First-principles data

Na4AgF5 [Immm, orthorhombic] | r2SCAN with HSE06 band edges (remark: only lower bounds) | EC − EF at the n-type dopability limit 2.44 eV
TiAl3 [I4/mmm], (118) surface, ending in TiAl3 over TiAl3 | r²SCAN | electron work function 4.28 eV
ordered Hf0.5Zr0.5O2 [Pc, monoclinic], nearest-neighbor Ti_Hf–Y_Zr pair, compositionally ordered alloy | PBE0 | binding energy for Ti_Hf⁰ + Y_Zr⁰ -> (Ti_Hf-Y_Zr)⁰ (> 0 is attractive) 0.26 eV | binding energy for Ti_Hf⁰ + Y_Zr⁻ -> (Ti_Hf-Y_Zr)⁻ (> 0 is attractive) 0.14 eV | binding energy for Ti_Hf⁻ + Y_Zr⁻ -> (Ti_Hf-Y_Zr)²⁻ (> 0 is attractive) -0.07 eV | binding energy for Ti_Hf²⁻ + Y_Zr⁻ -> (Ti_Hf-Y_Zr)³⁻ (> 0 is attractive) -0.27 eV
3C-SiC [F-43m], vacancy of C next to interstitial H | r²SCAN | binding energy for V_C²⁺ + H_i⁻ -> (V_C-H_i)⁺ (> 0 is attractive) 2.43 eV | binding energy for V_C⁺ + H_i⁻ -> (V_C-H_i)⁰ (> 0 is attractive) 2.11 eV
InTe [P63/mmc], (0001) surface, ending in Te over In, from the bulk band edges | HSE | conduction band minimum below the vacuum level 4.03 eV
α-ZnP2O6 [C2/c], interstitial Li, in the growth that favours it most | r2SCAN with HSE06 band edges (remark: further charges may be stable) | formation energy (charge +1, Fermi level at VBM) -3.26 eV
BiMnSnO6(210) surface [P4_2nm, tetragonal], top layer 4 O, then O, BiMnSnO (out of BiMnSnO2) and 3 O | r²SCAN | electron work function 6.31 eV
Ca4GeN4 [P2_1/c, monoclinic], Ge_N defect, 4e position (0.4, 0.52, 0.61), grown under conditions most conducive to this defect | r2SCAN with HSE06 band edges (remark: further charges may be stable) | E_form (EF at midgap) 2.53 eV
La3AlC(111) surface [Pm-3m, cubic], top layer a half-occupied layer of C, then La3Al | r²SCAN | mean of the two principal surface stresses (tension positive) 1.5 N/m
Ba2GeS4 [Pnma], Fe on Ge's site, in the growth that favours it most | r2SCAN+rVV10 with HSE06 band edges (remark: The perfect crystal gains by a distortion that a defect or a carrier set off in another calculation, so it is probably unstable at 0 K, and these numbers are for the undistorted form) | formation energy (charge +2, Fermi level at VBM) -0.41 eV | formation energy (charge +1, Fermi level at VBM) -0.17 eV | formation energy (charge 0, Fermi level at VBM) 0.53 eV | formation energy (charge -1, Fermi level at VBM) 1.73 eV | formation energy (charge -2, Fermi level at VBM) 4.54 eV | formation energy (charge -3, Fermi level at VBM) 8.28 eV
Rb2NaHoF6 [I4/m, tetragonal], V_F defect, atomic position 4e: 0, 0, 0.26 | r2SCAN with HSE06 band edges | spectral width of the emission at T = 300 K (h⁺ capture, initial q = 0) 0.73 eV
ZrSi2O6 [C2/c, monoclinic], V_O defect, 8f (0.14, 0.5, 0.96) | r2SCAN with HSE06 band edges (remark: further charges may be stable) | spectral width of the emission at T = 300 K (h⁺ capture, initial q = -1) 0.77 eV
rhombohedral YOF [R-3m], N on O's site, in the growth that favours it most | r2SCAN with HSE06 band edges | E_form (EF at midgap) 1.46 eV
HgTe [F-43m, cubic], dilute Cu impurity | r2SCAN+rVV10 (remark: it replaces Hg) | dissolution enthalpy under solute-saturated conditions 0.20 eV | solute relaxation volume -27.0 Å³ per solute atom
ferroelectric orthorhombic HfO2, nearest-neighbor Al_Hf–F_O pair | r²SCAN | lowest energy found at a separation of 4.8 Å relative to the nearest-neighbor pair (charge state 0) 0.49 eV | lowest energy found at a separation of 4.94 Å relative to the nearest-neighbor pair (charge state 0) 0.42 eV
Al7BN8 [Cm], B on Al's site, site 2a at 0.52 0 0.0 | r2SCAN with HSE06 band edges (remark: further charges may be stable) | number of unpaired electrons in the +2 charge state 0.00 | number of unpaired electrons in the +1 charge state 1 | number of unpaired electrons in the 0 charge state 0.00
beta-Ga2O3 [C2/m, monoclinic], nearest-neighbor N_O–Zn_Ga pair | HSE (remark: the host may rearrange around N_O–Zn_Ga(+4)) | metastable transition level ε(5+/4+) measured from the VBM 0.14 eV | metastable transition level ε(5+/4+) measured down from the CBM 4.05 eV
bixbyite In2O3, nearest-neighbor W_In–Zn_In pair | HSE (remark: the host may rearrange around Zn_In(+1)) | binding energy for Fermi level at the host's own trapped hole's level (> 0 is attractive) 0.27 eV
(VxMn1−x)2O5 (x = 0.75) [Pmmn, orthorhombic], randomly substituted solid solution | r2SCAN+rVV10 | mean magnitude of ms(Mn) inside atomic spheres 1.48 μ_B
K3Ge(OH)S3·H2O [P-1, triclinic], F_O defect, 2i site, fractional coordinates 0.4, 0.0, 0.29, in equilibrium with the competing phases the host would decompose into | r2SCAN with HSE06 band edges | E_form (EF at midgap) 1.37 eV
zinc-blende GaAs [F-43m, cubic], nearest-neighbor O_As–V_As pair | HSE (remark: the host may rearrange around O_As–v_As(+2); O_As–v_As can rearrange into a lower defect; shallow levels aren't counted) | highest thermodynamically stable charge state 2 e
GdAlxSc1−xO3 (x = 0.125) [Pnma, orthorhombic], randomly substituted solid solution | HSE | calculated bandgap 6.20 eV
BaNbF7(10-1) surface [P2_1/m, monoclinic], top layer F, then 2 F, from the bulk band edges | r²SCAN | conduction band minimum below the vacuum level 4.24 eV
MnMo2O8 [P-1, triclinic] | r2SCAN+U+rVV10 | exfoliation energy 18.7 meV Å⁻² | E_exf 39 meV per atom | single-layer ionisation potential 9.05 eV | electron affinity of an isolated layer 6.55 eV | single-layer thickness (outermost atoms, center to center) 5.32 Å
wurtzite-stannite Cu2ZnGeS4 [Pmn2_1, orthorhombic], H_i defect, growth conditions most conducive to defect formation | r2SCAN with HSE06 band edges | formation energy (charge +1, Fermi level at VBM) 1.03 eV | formation energy (charge 0, Fermi level at VBM) 2.47 eV | formation energy (charge -1, Fermi level at VBM) 3.19 eV
monoclinic ZrO2 [P21/c], Ca on Zr's site next to Ti on Zr's site | HSE | net spin moment at charge -2 0 μ_B | net spin moment at charge -3 1 μ_B
Ba6Mg7F26(011) surface [Immm, orthorhombic], top layer BaF2, then F, BaF2 and Mg, from the bulk band edges | HSE | conduction band minimum below the vacuum level -0.85 eV
fcc Co(111) surface, top layer Co, then Co | r²SCAN | electron work function 5.10 eV [lab value: Co (fcc, Fm-3m): work function = 5 eV]
CuMnVO4 [Cmcm], (100) surface, ending in half a plane of O over CuMnVO2, 2 O and CuMnVO2, from the bulk band edges | HSE | VBM depth below vacuum 6.13 eV
BaSr2FeO5 [Immm, orthorhombic] | r²SCAN | nearest-neighbour bond length d(Fe–O) 1.91 Å | nearest-neighbour bond length d(Sr–O) 2.47 Å | nearest-neighbour bond length d(Ba–O) 2.88 Å
Ag2HgGeTe2S2 [C2, monoclinic], Ni_Ge defect | DD-RSH-CAM | transition level ε(0/−) measured from the VBM 0.20 eV | transition level ε(0/−) measured down from the CBM 0.80 eV | transition level ε(−/2−) measured from the VBM 0.34 eV | transition level ε(−/2−) measured down from the CBM 0.67 eV
ordered In0.5Ga0.5N [Pmc2_1, orthorhombic], Fe_Ga defect | r2SCAN with HSE06 band edges | transition level ε(2+/+) measured from the VBM 0.21 eV | transition level ε(2+/+) measured down from the CBM 1.37 eV | transition level ε(+/0) measured from the VBM 0.55 eV | transition level ε(+/0) measured down from the CBM 1.04 eV